When CaAgInSe3 [Cm] is calculated with DFT (PBEsol) (remark: doubtful), the harmonic average of the effective mass of holes over crystal directions is 0.705 m_e.
When CuInGa4Te8 [P-42m] is calculated with r2SCAN+rVV10, the harmonic average of the effective mass of holes over crystal directions is 0.249 m_e.
We ran DFT (PBEsol) on orthorhombic Sc2LiO3H [Immm, No. 71] and found that its harmonic average of the effective mass of holes over crystal directions is 0.688 m_e, its Voigt–Reuss–Hill shear modulus is 109.5 GPa, its VRH-averaged elastic modulus E is 269.8 GPa, its Poisson's ratio (Voigt–Reuss–Hill average) is 0.232 and its polycrystalline P-wave velocity is 8.800 km s⁻¹.
We ran DFT (LDA) on triclinic Sn3Mg4GeP8 [P1, No. 1] and found that its harmonic average of the effective mass of holes over crystal directions is 0.318 m_e.
We ran DFT (PBEsol) on hexagonal ScRbTe2 [P63/mmc, No. 194] and found that its harmonic average of the effective mass of holes over crystal directions is 0.312 m_e, its Voigt–Reuss–Hill shear modulus is 18.83 GPa, its VRH-averaged elastic modulus E is 47.34 GPa, its c11 is 54.92 GPa and its c12 is 21.00 GPa.
We ran DFT (r2SCAN) on orthorhombic CuYSe2 [Pnma, No. 62] and found that its harmonic average of the effective mass of holes over crystal directions is 0.493 m_e.
When trigonal Sr3S2Te [P-3m1, No. 164] is calculated with MVS, the harmonic average of the effective mass of holes over crystal directions is 0.571 m_e.
When orthorhombic Au2CaGeS4 [I222, No. 23] is calculated with DFT (LDA) (remark: doubtful: it relaxed to a cell whose proportions differ from the given one's by over 8%), the harmonic average of the effective mass of holes over crystal directions is 0.380 m_e.
When monoclinic Ca6Te2Se3 [C2/m, No. 12] is calculated with MS0, the harmonic average of the effective mass of holes over crystal directions is 1.796 m_e.
We ran DFT (PBEsol) on tetragonal Ga4GeO4 [I-4, No. 82] and found that its harmonic average of the effective mass of holes over crystal directions is 2.147 m_e, its Voigt–Reuss–Hill shear modulus is 33.17 GPa, its VRH-averaged elastic modulus E is 86.99 GPa, its c11 is 99.21 GPa and its c12 is 51.60 GPa.
When rhombohedral Cu3Rb2KAs2 [R-3m, No. 166] is calculated with N12, the harmonic average of the effective mass of holes over crystal directions is 1.059 m_e.
When trigonal NaKCsSb [P-3m1, No. 164] is calculated with DFT (r2SCAN), the harmonic average of the effective mass of holes over crystal directions is 0.880 m_e.